{"compound": "Sn3Te", "space_group": "P4/mmm", "system": "(110) surface, 6.1 Å film", "method": "PBEsol", "remark": "doubtful", "electronic density of states near the Fermi level (within about 0.2 eV) [states/eV per atom]": 0.535}
{"compound": "Ta5Cr", "space_group": "Cmmm", "system": "(100) surface, 9.2 Å film", "method": "r²SCAN+rVV10", "electronic density of states near the Fermi level (within about 0.2 eV) [states/eV per atom]": 1.126}